DFT results

When Cu(C4H4N2)(SCN) [No. 4] is calculated with r2SCAN and r2SCAN+rVV10, the refractive index for light polarized at θ = 73° from z and φ = 0° from x is 1.712, the refractive index for light polarized at θ = 17° from z and φ = 180° from x is 1.924 and the nb is 2.182.

We ran r2SCAN with spin–orbit coupling on Cu2InBSe4 [No. 82] (remark: The undoped crystal's own electrons and holes change the coefficient by 10 μV/K or more up to 10¹⁸ per cm³ at 900 K, and the second set's often at heavier doping and lower temperature too. Those values hang on the gap, and on giving electrons and holes the same relaxation time. r2SCAN usually makes a gap too narrow. HSE06 gives these bands a gap of 1.63 eV) and found that its intrinsic S at 600 K is -573 uV/K and its intrinsic S at 900 K is -381 uV/K.